First-principles data

orthorhombic GaPt2Sr3(010) (Cmcm) by DFT (r2SCAN) => work function 2.2 eV
Ag3Al (P4/nmm), (104) surface by DFT (r2SCAN) => work function 4.4 eV
orthorhombic NdSbSe(011) (Pnma) by DFT (r2SCAN) => work function 3.7 eV
orthorhombic CuNi2Y2(112) (Immm), NSP calculation by DFT-PBEsol => work function 3.4 eV
NiSbSe (P213), (100) surface, no spin by DFT (r2SCAN) => work function 4.7 eV
monoclinic Pt4Y3La2(001) (P21/c) by DFT (r2SCAN) => work function 2.9 eV
rhombohedral NbScC2(10-14) (R-3m) by r2SCAN+rVV10 => work function 4.3 eV
orthorhombic Al4La3(001) (Immm) by DFT (r2SCAN) => work function 2.5 eV
orthorhombic Nb4C2P(130) (Cmcm) by DFT (r2SCAN) => work function 3.9 eV
La3Rh4P4 (Immm), (105) surface by DFT (r2SCAN) => work function 3.6 eV
tetragonal Y3Sb(100) (P42/n) by DFT (r2SCAN) => work function 2.9 eV
tetragonal GaWTi2(102) (P4/mmm) by DFT (r2SCAN) => work function 4.6 eV
orthorhombic Rh7Ru5(041) (Cmmm) by RPBE => work function 4.6 eV
rhombohedral Ga2Ni4Ti3(10-17) (R-3m), NSP calculation by DFT (r2SCAN) => work function 3.8 eV
orthorhombic Al2NiGd(130) (Cmcm) by DFT (r2SCAN) => work function 3.7 eV
Zr8C2N3 (C2/m), (110) surface by DFT (r2SCAN) => work function 2.9 eV
Tc5Si3 (I4/mcm), (112) surface by DFT-PBEsol => work function 4.8 eV
orthorhombic SnAuAg6(010) (Pmm2) by r2SCAN+rVV10 => work function 4.5 eV
cubic Hf3YO(111) (Pm-3m) by DFT (r2SCAN) => work function 3.9 eV
rhombohedral CuLi2Ge2(01-12) (R-3m) by DFT (r2SCAN) => work function 3.0 eV
orthorhombic Sc4AsS2(130) (Cmcm) by r2SCAN+rVV10 => work function 3.2 eV
Nb2Te2Se (C2/m), (100) surface by r2SCAN+rVV10 => work function 4.6 eV
SrAg2Ga (Pnma), (110) surface by DFT (r2SCAN) => work function 3.1 eV
orthorhombic MoThSi2(101) (Pnma) by r2SCAN+rVV10 => work function 3.6 eV